Simulation summary

B_Si–H complex near the Si(001)/Si₄O₅N₂ interface, 3.5 Å deep in Si, measured from interface 1; DFT (r2SCAN) (remark: one site in one model; one charge is only metastable; the same calculation in HSE06 missed its lab check); E(0/-1) − EV, with EV of Si 1.07 eV